PBE+D3(BJ) gives ordered MoS0.25Se1.75 (No. 6) (remark: doubtful) an electron effective mass of 0.53 electron masses.
PBE0@PBE gives NaLiClBr (No. 160) ((0001) plane strained biaxially by -3%) a calculated smallest direct gap of 6.329 eV.
LDA predicts that ordered In0.5Al0.5N (No. 187) has a volume of 12.2 Å³ per atom.
PBEsol gives copper sulfate (No. 31) a density of states within about 0.4 eV of the Fermi level of 0.321 states/eV per atom, a spin polarisation near the Fermi level of -18.31 % and a largest spin moment on one atom of 0.390 μB. Measurements on CuSO4 (CuSO4 type, Pnma) find an ordered moment of 0.8 μB (for Cu, neutron diffraction).
PBEsol gives ordered TiGa0.5Al0.5 (No. 65) a longest distance from Ga to its first shell of neighbours of 2.802 Å.
PET-MAD-S 1.6 (machine-learned potential) gives ScRh3B (Pm-3m) a formation energy of -0.80 eV per atom.
LDA gives GeHf2N4 (No. 6) an electron effective mass of 0.42 electron masses.
RPBE predicts that HfWO5 (Pmn21) (+2% biaxial strain in the (010) plane, other dimensions held) has an electron effective mass of 0.75 electron masses.
PBE predicts that Zr2HfMg (No. 25) (remark: doubtful) has a mean Fermi velocity of 1.972 10⁵ m/s.
PBEsol gives ordered Si0.0625Ge0.9375 (No. 156) a volume of 22.7 Å³ per atom.
PBEsol predicts that lithium magnesium germanate (No. 12) (remark: without LO-TO splitting) has a highest zone-center phonon of 612 cm⁻¹.
PBEsol predicts that CrCaCl5 (No. 15) (moments aligned ferromagnetically) has a magnetic moment of 0.43 μB per atom.
rSCAN gives tetrairon nitride (No. 221) (ε_[001] = -0.5%, uniaxial) (remark: doubtful) an energy relative to the unstrained cell of 0.207 meV/atom and a uniaxial stress, positive in tension of -1.153 GPa.
PBEsol gives Ga3InSc2N6 (No. 6) an electron effective mass of 0.22 electron masses.
WC gives FeScO3 (No. 161) a calculated band gap of 0.00 eV.
MACE-MPA-0 (machine-learned potential) predicts that Mn2YGe2C (No. 123) (sheared by +1.5% between the [100] and [001] axes) has an energy relative to the unstrained cell of 0.651 meV/atom and a shear stress of 0.976 GPa.
PBE predicts that ordered In0.25Ga0.75P (No. 160) (uniaxially strained by +2.4% along [1-100], zero transverse strain) has a mean distance to the nearest neighbour of 2.411 Å, a shortest distance from P to its first shell of neighbours of 2.382 Å and a longest distance from P to its first shell of neighbours of 2.581 Å.
SCAN predicts that SnSi3CGe3 (No. 6) ((001) plane strained biaxially by +1%) has a density of states within about 0.2 eV of the Fermi level of 0.115 states/eV per atom.
r2SCAN predicts that cesium bismuthide (No. 225) has a density of 4.909 g/cm³, a mean distance to the nearest neighbour of 4.057 Å, a lattice constant a of 9.368 Å and a mean distance from the Bi site to its 8 nearest neighbours of 4.057 Å. Experimentally, Cs3Bi (Fm-3m) has a density of 4.92 g/cm³ (β) and a = 9.31 Å (BiF3 type).
LAK predicts that Mg2SiGeO6 (No. 146) has a calculated band gap of 5.41 eV.
HSE06@PBE predicts that gallium arsenide (ε_[111] = -4.5%, uniaxial) (remark: doubtful: the step to a band edge, which was taken from another method's bands, may not hold here) has a calculated smallest direct gap of 0.491 eV. As measured, unstrained GaAs (zincblende, F-43m) has a band gap of 1.43 eV.
PBE predicts that TiZrBa2O6 (No. 123) (ε_[110] = +2%, uniaxial) has a mean transverse strain of -0.448 %.
r2SCAN predicts that Nb2O5 (Pbam) (+0.5% uniaxial strain along [010]) has a lattice constant a of 5.450 Å, a lattice constant c of 3.546 Å, a density of 3.676 g/cm³, a mean distance to the nearest neighbour of 1.847 Å, a shortest distance from Nb to its first shell of neighbours of 1.793 Å and a longest distance from Nb to its first shell of neighbours of 2.096 Å. Measurements on unstrained Nb2O5 (monoclinic) find a density of 4.6 g/cm³.
r2SCAN gives CrNbS2O10 (P4) (+3% uniaxial strain along [100]) (remark: doubtful: the cells may be in different spin or electronic states, so their differences needn't come from the stated change) a magnetic moment of 0.21 μB per atom.
rev-vdW-DF2 predicts that TaRuTe4 (No. 10) has a volume of 26.2 Å³ per atom.
PW91 gives NbRuPb2O6 (No. 123) (cell parameters taken from Ba2RuNbO6) a density of states within about 0.2 eV of the Fermi level of 0.279 states/eV per atom and a largest spin moment on one atom of 0.838 μB.
r2SCAN+SOC predicts that CuAu-ordered Ga2AsSb (P-4m2) (+2.4% biaxial strain in the (001) plane) has an energy relative to the unstrained cell of 8.982 meV/atom and a mean in-plane stress, positive in tension of 2.230 GPa.
SevenNet-0+D3(BJ) (machine-learned potential) gives LaSbAl2O6 (No. 155) (remark: without LO-TO splitting) a highest zone-center phonon of 743 cm⁻¹.
HSE06@PBE gives ordered CdS0.5Se0.5 (No. 156) a calculated smallest direct gap of 1.476 eV.
WC predicts that Ga2SbB3N6 (No. 156) (remark: doubtful: it includes the strain energy of another functional's geometry) has a formation energy of -0.17 eV per atom.
r2SCAN gives HfSrSi3O9 (No. 188) a formation energy of -3.35 eV per atom.
PBEsol predicts that Bi4Ga4CdNi (No. 21) (1.5 GPa) has a lattice constant a of 6.454 Å, a lattice constant b of 11.55 Å, a lattice constant c of 6.257 Å, a density of 9.159 g/cm³, a mean distance to the nearest neighbour of 2.690 Å and a shortest distance from Ni to its first shell of neighbours of 2.607 Å.